Within rev-vdW-DF2, antiparallel (AP) bilayer SnSe2 at 50% of the sliding displacement from AbC/AcB to AbC/BaC (P⊥ = 8 GPa, sites bottom → top, anions uppercase) (remark: not checked against measurements; sensitive to the choice of valence shells) is found to have an energy (enthalpy) relative to AbC AcB stacking of 98.51 meV per unit cell and an interlayer spacing between the facing atomic planes of 2.296 Å.